Simulation summary

- centrosymmetric orthorhombic (Pbcn) HfO2 with Ca dopants on 3.12% of the metal sites and dopant-compensating vacancies on 1.56% of the O sites, clamped to the polar phase's (111) plane at +3% biaxial strain, in its own lowest orientation, one quasi-random Hf31CaO63 cell: HSE06 on r²SCAN+rVV10 geometries (remark: not checked against measurements) ΔE_HOMO relative to the polar Pca2_1 film, aligned at the anions -0.21 eV, CBM relative to the polar Pca21 film's CBM, anion-aligned -0.05 eV
- polar orthorhombic ZrO2 (space group Pca2₁), clamped to the polar phase's (111) plane at +1% biaxial strain, in its own lowest orientation: HSE06 on r²SCAN+rVV10 geometries (remark: not checked against measurements) ΔE_HOMO relative to the polar Pca2_1 film, aligned at the anions 0.00 eV, CBM relative to the polar Pca21 film's CBM, anion-aligned 0.00 eV
- La-doped, O-deficient tetragonal Hf0.5Zr0.5O2 (P42/nmc) with La on 6.25% of cation sites and compensating vacancies on 1.56% of O sites, clamped to the polar phase's (001) plane at -1% biaxial strain, in its own lowest orientation, one quasi-random Hf15Zr15La2O63 cell: HSE06 on r²SCAN+rVV10 geometries (remark: not checked against measurements) ΔE_HOMO relative to the polar Pca2_1 film, aligned at the anions -0.06 eV, CBM relative to the polar Pca21 film's CBM, anion-aligned 0.45 eV
- Y-doped, O-deficient tetragonal ZrO2 (P42/nmc) with Y on 6.25% of cation sites and compensating vacancies on 1.56% of O sites, clamped to the polar phase's (111) plane at -2% biaxial strain, in its own lowest orientation, one quasi-random Zr30Y2O63 cell: HSE06 on r²SCAN+rVV10 geometries (remark: not checked against measurements) ΔE_HOMO relative to the polar Pca2_1 film, aligned at the anions -0.13 eV, CBM relative to the polar Pca21 film's CBM, anion-aligned 0.74 eV